According to r2SCAN+rVV10, glassy Ge15Te35S50 (remark: a learned potential made the glass; this method failed its lab check; its conductivities tend to be low) has a κAF at 600 K of 0.144 W/mK.
At the r2SCAN+rVV10 level, glassy Hf0.87Lu0.13O1.156N0.519 (remark: a learned potential made the glass; this method failed its lab check; its conductivities tend to be low) shows a κAF at 100 K of 0.417 W/mK, a κAF at 150 K of 0.560 W/mK, a κAF at 200 K of 0.669 W/mK, a κAF at 250 K of 0.749 W/mK, a κAF at 400 K of 0.878 W/mK and a κAF at 500 K of 0.919 W/mK.
At the r2SCAN+rVV10 level, glassy Si8B9C78N5 (at.%, density 3.133 g/cm³) (remark: a learned potential made the glass; the glass is under strong stress; this method failed its lab check; its conductivities tend to be low) shows a κAF at 100 K of 0.426 W/mK, a κAF at 150 K of 0.804 W/mK, a κAF at 200 K of 1.19 W/mK, a κAF at 250 K of 1.54 W/mK, a κAF at 400 K of 2.27 W/mK and a κAF at 500 K of 2.56 W/mK.
According to r2SCAN+rVV10, glassy Si17C15N18H50 (at.%, density 1.943 g/cm³) (remark: a learned potential made the glass; this method failed its lab check; its conductivities tend to be low) has a κAF at 100 K of 0.366 W/mK, a κAF at 150 K of 0.527 W/mK, a κAF at 200 K of 0.639 W/mK, a κAF at 250 K of 0.721 W/mK, a κAF at 400 K of 0.865 W/mK and a κAF at 500 K of 0.915 W/mK.
At the r2SCAN+rVV10 level, glassy Ge44Te50Se6 (remark: a learned potential made the glass; this method failed its lab check; its conductivities tend to be low) shows a κAF at 600 K of 0.162 W/mK.
According to r2SCAN+rVV10, glassy (Al2O3)0.391(HfO2)0.377(SiO2)0.174(Y2O3)0.058 (remark: a learned potential made the glass; this method failed its lab check; its conductivities tend to be low) has a κAF at 100 K of 0.395 W/mK, a κAF at 150 K of 0.591 W/mK, a κAF at 200 K of 0.744 W/mK, a κAF at 250 K of 0.859 W/mK, a κAF at 400 K of 1.05 W/mK and a κAF at 500 K of 1.12 W/mK.
At the r2SCAN+rVV10 level, glassy SiO1.455N0.364 (remark: a learned potential made the glass; this method failed its lab check; its conductivities tend to be low) shows a κAF at 100 K of 0.438 W/mK, a κAF at 150 K of 0.642 W/mK, a κAF at 200 K of 0.791 W/mK, a κAF at 250 K of 0.902 W/mK, a κAF at 400 K of 1.10 W/mK and a κAF at 500 K of 1.18 W/mK.
According to r2SCAN+rVV10, glassy (SiO2)0.907(P2O5)0.093 (remark: a learned potential made the glass; this method failed its lab check; its conductivities tend to be low) has a κAF at 100 K of 0.420 W/mK, a κAF at 150 K of 0.586 W/mK, a κAF at 200 K of 0.704 W/mK, a κAF at 250 K of 0.790 W/mK, a κAF at 400 K of 0.949 W/mK and a κAF at 500 K of 1.01 W/mK.